Calculated properties

crystal & symmetry & functional & result \\
\hline
CsHgAl2Cl8 & #148 & hybrid DFT (HSE06) & maximum absolute local magnetic moment on Hg (atomic-sphere integration) 0.44 μ_B \\
Ni2RuRh2 & #164 & DFT (r2SCAN) & density of states at the Fermi energy 1.35 per eV per atom \\